1. SnGe₂O₆ (#5): DFT-PBE (remark: doubtful: the cell and its end members may not have kept one structure) energy of mixing ΔE_mix (reference states: GeO₂ and SnO₂, both in space group R32) -4.461 meV atom⁻¹